First-principles data

At the DFT (r2SCAN) level, Dy2PtAl6Si4 [R-3m] shows a Dy 5d projected DOS at the Fermi level (states/eV per Dy atom) of 0.40, a Pt 5d projected DOS at the Fermi level (states/eV per Pt atom) of 0.077, an Al 3p projected DOS at the Fermi level (states/eV per Al atom) of 0.13 and a Si 3p projected DOS at the Fermi level (states/eV per Si atom) of 0.12.

At the DFT (r2SCAN) level, the 155Gd nuclear gamma resonance (NGR) spectrum of GdCr2Si2 [I4/mmm] shows a Gd isomer shift relative to the SmPd3 source of 0.52 mm/s, an eQV_zz(Gd) of -1.75 mm/s, a Vzz(Gd) of -3.97 ×10²¹ V/m² and an EFG asymmetry parameter η at the Gd site of 0.00.

According to DFT (r2SCAN), VRuRhIr [Pmmm] has a CIE L* of 88, a redness (a*) of -1, a CIELAB yellow-blue coordinate b* of -2 and a C*ab of 3.

According to DFT (r2SCAN), BaZnIn2Al [I-4m2] has a heat of formation of -0.38 eV/atom.